Computed values

Formula & Symmetry & Functional & Refractive index n (λ → ∞) & Clamped-ion dielectric permittivity ε(∞) & Index of refraction at 589 nm & Birefringence Δn at long wavelengths & Δn(589 nm) & Direct absorption onset at α = 1 μm⁻¹ [eV] \\
\hline
trigonal lithium protactinium palladium arsenide (LiPaPd$_{2}$As$_{2}$) & No. 164 & r2SCAN shifted to the HSE06 gap & 5.03 & 25.3 & 4.77 & 0.078 & 0.864 & 1.03 \\